First-principles data

| Formula | Space group | Theory | Result |
|---|---|---|---|
| Mn2SiGe | No. 4 | DFT (PBEsol) | ρ 7.398 g/cm^3; average nearest-neighbour interatomic distance 2.305 Å; cell length a 4.555 Å; unit-cell parameter b 4.554 Å; unit-cell parameter c 4.558 Å; β angle of the conventional unit cell 90.71 degrees |
| Be4OsGe | F-43m | DFT (r2SCAN) | ρ 8.636 g/cm^3; average nearest-neighbour interatomic distance 2.287 Å; cell length a 6.126 Å; mean distance between the osmium site and the 16 closest atoms 2.567 Å |
| Co2Pt2Rh3 | No. 160 | DFT (PBEsol) | ρ 14.61 g/cm^3; average nearest-neighbour interatomic distance 2.589 Å; cell length a 2.668 Å; unit-cell parameter c 45.20 Å; mean distance between the rhodium site and the 12 closest atoms 2.662 Å |
| C10H12N2O8Se2 | No. 2 | HSE06+D3 | ρ 1.968 g/cm^3; average nearest-neighbour interatomic distance 1.222 Å; cell length a 6.894 Å; unit-cell parameter b 7.203 Å; unit-cell parameter c 8.166 Å; mean distance between the selenium site and the 3 closest atoms 1.615 Å |